- tetragonal nickel aluminum oxide (Ni2AlO4) (space group I41/amd, #141), neutral Al monovacancy, 28 atoms per supercell: DFT (r2SCAN) avg. 1NN radial relaxation around the defect (+ outward, − inward) 0.254 Å, maximum host-atom displacement 0.266 Å
- rhombohedral intermetallic AgSnBi(11-20) surface (space group R-3m, #166), thickness t = 9.0 Å: N12 calculated VBM–CBM gap 0.00 eV
- monoclinic Hg2ZnS2Se (space group Cm, #8), P atom occupying a S lattice site (site 4 of 4), 1 out of 12: r²SCAN+SOC (remark: doubtful: it includes the strain energy of another functional's geometry) substitutional energy 1.74 eV
- triclinic La3YCu4S4Te4 (space group P1, #1): hybrid DFT (HSE06) formation energy per atom -1.49 eV per atom